Simulation summary

- Ti₈Ir₂Ga(110) surface (C2/m), film thickness 4.1 Å: HSE (remark: doubtful: it includes the strain energy of another functional's geometry) γ_surf 2.1 J m⁻²
- Ti₈ZnSb₂(100) surface (C2/m), film thickness 13.5 Å: r²SCAN γ_surf 1.4 J m⁻²
- CdC₄N₂H₄Cl₂(100) surface (C2/m), film thickness 17.3 Å: MS-B86bl (remark: doubtful: it includes the strain energy of another functional's geometry) γ_surf 0.0 J m⁻²
- Cd₅ZnO₆(010) surface (C2/m), film thickness 4.9 Å: PBEsol+D3 (remark: doubtful: it includes the strain energy of another functional's geometry) γ_surf 1.8 J m⁻²
- Ru₅Ni(101̄0) surface (R32), film thickness 6.6 Å: PET-OMat-S (machine-learned potential) γ_surf 3.0 J m⁻²
- Ta₄VMn₅(101) surface (P4/mmm), film thickness 5.9 Å: HSE (remark: doubtful: it includes the strain energy of another functional's geometry) γ_surf 3.9 J m⁻²
- YPt₂Al(112̄0) surface (R3̄m), film thickness 6.5 Å: HSE (remark: doubtful: it includes the strain energy of another functional's geometry) γ_surf 1.5 J m⁻²
- MgPtIn(110) surface (I4mm), film thickness 14.7 Å: PET-OMat-S (machine-learned potential) γ_surf 0.6 J m⁻²
- Ti₂Pt₃Zn(100) surface (C2/m), film thickness 12.3 Å: MACE-MPA-0 (machine-learned potential) γ_surf 1.7 J m⁻²
- NbWMo₄(100) surface (Cmm2), film thickness 4.7 Å: PET-MAD-S 1.6 (machine-learned potential) γ_surf 3.4 J m⁻²
- In2AlAs3 (P-3m1), (10-10) surface, 13.6 Å film: r²SCAN (remark: doubtful: it includes the strain energy of another functional's geometry) γ_surf 0.5 J m⁻²
- Ag2AuGaF6 (C2/m), (010) surface, 17.1 Å film: r2SCAN+D3(BJ)-ATM (remark: doubtful: it includes the strain energy of another functional's geometry) γ_surf 0.4 J m⁻²